{"compound": "Cu4GaFe3S8", "space_group": "C2", "method": "DFT-r2SCAN", "remark": "not the ground state", "net moment [μB/atom]": 0.82}
{"compound": "Mo2VO6(0 0 1) surface", "space_group": "P4_2/mnm", "system": "12.5 Å film", "method": "DFT-PBEsol", "net moment [μB/atom]": 0.12}
{"compound": "Mn2ZrGe2(1 0 0) surface", "space_group": "I4/mmm", "system": "3.8 Å film", "method": "DFT-HSE06", "net moment [μB/atom]": 1.62}
{"compound": "InNiO3", "space_group": "Pnma", "method": "BEEF-vdW", "net moment [μB/atom]": 0.18}
{"compound": "Co3Al(1 1 0) surface", "space_group": "Fm-3m", "system": "4.0 Å film", "method": "HISS", "remark": "doubtful: the cells may be in different spin or electronic states, so their differences needn't come from the stated change", "net moment [μB/atom]": 1.35}
{"compound": "Na3CrO4(1 0 0) surface", "space_group": "I-42m", "system": "10.0 Å film", "method": "DFT-HSE06", "net moment [μB/atom]": 0.12}
{"compound": "CsReF6(11-20) surface", "space_group": "R-3", "system": "4.0 Å film", "method": "DFT-r2SCAN", "net moment [μB/atom]": 0.25}
{"compound": "FePtPd6Ni8", "space_group": "Cmmm", "method": "DFT-PBEsol", "net moment [μB/atom]": 0.67}